Calculated properties

- clean NiSi(010) surface (indexed in Pnma with b as the shortest axis), surface Si atom (bonded to 4 Ni and Si, and to O of the adsorbate; level with the adsorbate-free surface's top heavy atom) beside intact adsorbed W(CO)6, adsorbate coverage of 0.89 per nm²: r2SCAN+rVV10 (remark: the thin slab distorts; the surface is metastable, as it has a lower form; a bond of the surface opens) minimum bond distance r_min(Si–Ni) 2.24 Å, largest bond length d(Si–Ni) 2.35 Å, Si–Si bond length 2.61 Å, Si–O bond length to the adsorbate 1.78 Å